Calculated properties

Calculations on ErAgS$_2$ (I4$_1$md, #109) with DFT-HSE06 (remark: 4f levels left out) yield a calculated minimum vertical gap between the valence and conduction bands of 3.16 eV. Calculations on AuRuF$_6$ (C2/m, #12) with DFT-HSE06 yield a calculated minimum vertical gap between the valence and conduction bands of 1.28 eV. Calculations on La$_3$InS$_6$ (Cmc2$_1$, #36) with r2SCAN+rVV10 yield a calculated minimum vertical gap between the valence and conduction bands of 2.70 eV. Calculations on KTe$_3$O$_6$F (R$\bar{3}$, #148) with DFT-HSE06 yield a calculated minimum vertical gap between the valence and conduction bands of 4.49 eV, a calculated band gap with SOC of 4.42 eV and a calculated spin-orbit-corrected direct band-gap energy of 4.45 eV.